Calculated properties

When a substitutional bismuth impurity at the dysprosium site in dysprosium oxide (Dy$_2$O$_3$) [Ia$\bar{3}$, cubic] (substitutional site 8a, coordination number 6 with O ligands, mean bond length at the site 2.28 Å) is calculated with HSE, the nearest-neighbour Bi–O distance, charge state +2 is 2.11 Å, the off-center displacement of Bi (charge state +2) is 0.00 Å, the nearest-neighbour Bi–O distance, charge state 0 is 2.34 Å, the off-center displacement of Bi (charge state 0) is 0.00 Å, the nearest-neighbour Bi–O distance, charge state -2 is 2.31 Å and the off-center displacement of Bi (charge state -2) is 0.74 Å.
We ran r²SCAN on a Ga atom (bonded to 5 O; 3.97 Å from the defect) at an O vacancy holding two H (charge +2; as one H on metal and a hydroxyl; the missing O was bonded to 2 Ga and 1 Zn; nearest metals Ga at 1.8 Å, Ga at 1.9 Å, Zn at 2.6 Å, Ga at 2.9 Å and Ga at 3.7 Å) in amorphous multicomponent oxide with In, Ga and Zn cations in a mole ratio of 1:4:1 (remark: not checked against measurements; a learned potential made the glass; without the cell's charged background, about 0.2 eV higher per unit of positive charge; with the core hole its sign may differ) and found that its Ga 1s binding energy shift without final-state effects, relative to the Ga average in the defect-free film is -0.16 eV and its Ga 1s binding energy shift without final-state effects, relative to the same atom in the absence of the defect is 0.05 eV.
When Be on C's site in WC [P-6m2] (rich limits set by the pure elements or spontaneous vacancies, ignoring other compounds) is calculated with r²SCAN (remark: not checked against measurements), the Be impurity formation energy in the W-rich limit, referenced to bulk Be is 3.40 eV and the Be impurity formation energy in the C-rich limit, referenced to bulk Be is 3.86 eV.
When the first intermediate in the aqueous acid hydrolysis of the Si-N bond of SiF$_3$-N(SiH$_3$)$_2$ (a cluster model of silicon nitride) with H$_3$O⁺ (4 further explicit waters, etchant at 1 mol/L, associative path; at this point: adduct) is calculated with B3LYP-D4/C-PCM, the length of the Si–N bond to the leaving group is 1.732 Å, the Si–O bond distance (new bond) is 1.750 Å and the angle of the new bond relative to the bond to the leaving group is 124 °.
We ran r2SCAN+rVV10 on a slab model of the tetragonal Hf$_{0.5}$Zr$_{0.5}$O$_2$ (110) surface (P42/nmc, free-standing, 2 cation layers) (Miller indices for a 3.6 × 3.6 × 5.2 Å cell, alternating Hf and Zr planes, relaxed in-plane lattice, areas of the as-cut cell, unpassivated) (remark: not checked against measurements; the film left that phase as it relaxed, and what it became depends on the search) and found that its mean bond length of surface oxygen with 2 cation neighbours is 1.96 Å, its mean QTAIM charge of surface O with 2 nearest-neighbour cations is -1.22 e, its mean bond length of surface oxygen with 4 cation neighbours is 2.22 Å and its mean QTAIM charge of surface O with 4 nearest-neighbour cations is -1.38 e.
When a germanium vacancy (V_Ge) in the vicinity of the Ge(001)-GeO$_2$ interface (0.1 Å into the amorphous GeO2 from interface 2, at a site bonded to 1 Ge + 3 O, Fermi level at the VBM of Ge, against Ge) is calculated with r²SCAN (remark: one site in one model; the defect moves or rebonds away from this site; not checked against measurements), the defect formation energy in charge state -1 is 2.16 eV and the defect formation energy in charge state -2 is 2.40 eV.
We ran r2SCAN+rVV10//rev-vdW-DF2 on the elementary step N$_2$H$_4$* → NH$_2$NH* + H* on PF$_3$-covered Ir(111) with 2.9 preadsorbed PF$_3$ per nm² (1.03 nm² surface supercell) (remark: the same calculation in rev-vdW-DF2 missed its lab check on clean surfaces' barriers) and found that its forward barrier E$_a$,fwd, referenced to the adsorbed reactant is 0.83 eV, its reverse barrier height, E$_b$,rev, from products at infinite separation on the surface is 1.12 eV and its transition-state destabilization relative to the clean surface, both energies referenced to the gas (positive = less stable) is 0.08 eV.
We ran TASK on r2SCAN geometries on S-substituted 4H-SiC (P63mc, 6.25% of Si atoms replaced, dopant density 3.0×10²¹ cm⁻³) (ordered array of neutral impurities on quasi-cubic (k) sites, 4 nearest-neighbor C, pure host's r2SCAN lattice, local symmetry C$_{1h}$, spin-orbit coupling neglected) (remark: not checked against measurements) and found that its dopant-induced VB edge shift (host-core reference) is 0.025 eV, its retained spectral weight at the valence band maximum (VBM) is 81 %, its VBM weight on S is 3.6 %, its ΔE$_{CBM}$ (doped minus undoped, host cores aligned) is -0.064 eV, its retained spectral weight at the conduction band minimum (CBM) is 87 % and its S character of the CBM is 12 %.
When a Ga atom (bonded to 4 O; 2.99 Å from the defect) at interstitial H (charge -1; as H on metal; nearest metals Zn at 1.6 Å, Zn at 1.9 Å, Ga at 2.5 Å, Zn at 2.6 Å and Ga at 3.0 Å) in amorphous multicomponent oxide with In, Ga and Zn cations in a mole ratio of 1:1:2 is calculated with LAK on r2SCAN geometries (remark: such values missed their lab check; a learned potential made the glass; usually not the lowest form at this charge), the NQCC C_Q for Ga-71 is -11.1 MHz.
We ran r2SCAN on HSE06 geometries on a substitutional indium impurity at the hafnium site adjacent to interstitial copper in monoclinic hafnium oxide (charge -1, spin 1/2, about C1 symmetry, nucleus: In with 7 O at 2.16 to 2.34 Å and 1 Cu at 2.58 Å, part of the defect, 2.58 Å from the atom with the most spin) (remark: this charge is never the stable one) and found that its C$_Q$(¹¹⁵In) is -79.2 MHz and its Voronoi atomic spin population ρ is 0.001 electrons.
We ran RPBE on rescaled r2SCAN geometries on the N-P pair (interstitial N and P on Mo's site) in molybdenum (Mo) [Im$\bar{3}$m, cubic] (supercell of 108 sites, d$_{pair}$ = 2.84 Å, no host neighbors in common, CN(N–Mo) = 5) (remark: not checked against measurements; the interaction reaches far, so further shells and periodic images may matter; may not be converged with the k-mesh) and found that its E$_b$ (positive if bound) is 0.087 eV.
We ran DD-PBE0 on interstitial H in amorphous In-Ga-Zn oxide (In:Ga:Zn = 3:1:2) (168-atom sample no. 3, Fermi level at the conduction band minimum, against ½H2) (remark: a learned potential made the glass; the activation energy is too high, to judge by measurements; corrected for the glass's own relaxation) and found that its formation energy of the most stable site plus percolation barrier for migration, charge +1 is 0.41 eV.
When cleavage through a sheet of Se on Rh sites in the (111) plane of rhodium (Rh) [Fm$\bar{3}$m, cubic] (Se coverage 4.0 atoms nm⁻² or 1 per 4 primitive 1×1 cells, no net cell charge, cleavage through a 2.19 Å interlayer gap) is calculated with r²SCAN (remark: r2SCAN probably overstates the clean faces' magnetism), the unrelaxed separation energy at an opening displacement of 0.25 Å is 0.328 J m⁻², the unrelaxed separation energy at an opening displacement of 0.45 Å is 0.818 J m⁻², the unrelaxed separation energy at an opening displacement of 0.65 Å is 1.324 J m⁻², the unrelaxed separation energy at an opening displacement of 0.9 Å is 1.881 J m⁻², the unrelaxed separation energy at an opening displacement of 1.4 Å is 2.660 J m⁻² and the unrelaxed separation energy at an opening displacement of 2.2 Å is 3.223 J m⁻².
When the aqueous cleavage of the Ge-O bond of Ge(GeH3)2(OH)-OGeH3 (a cluster model of germanium's native oxide) by HF with H3O⁺ (direct reaction with 1 M pre-associated etchant without forming an adduct, 3 extra explicit solvent waters) is calculated with ωB97M-V/C-PCM//B3LYP-D4 (remark: this method missed its lab check; the change with temperature is unreliable; a lower path may exist), the log₁₀(k$_{TST}$/s⁻¹) per bond (80 °C, [preassociated etchant] = 1 M) is 8.0.
We ran HISS on a substitutional carbon impurity at the oxygen site adjacent to a substitutional phosphorus impurity at the silicon site in low quartz (silica) (spin magnetic moments of 2 and 1 μB in charge states +1 and 0, respectively) (remark: such values missed their lab check) and found that its spectral width of the emission at T = 0 K (e⁻ capture, initial q = +1) is 0.74 eV and its FWHM at 0 K of the luminescence from hole capture by a centre of charge 0 is 0.72 eV.
We ran r²SCAN on rs-Al$_{0.75}$Sc$_{0.25}$N with 8.33 cation% Ca and 8.33 cation% Hf (zero external stress, random alloy modelled by one Al$_{28}$Sc$_{12}$Hf$_4$Ca$_4$N$_{48}$ SQS) (remark: not checked against measurements) and found that its cell length a is 4.307 Å.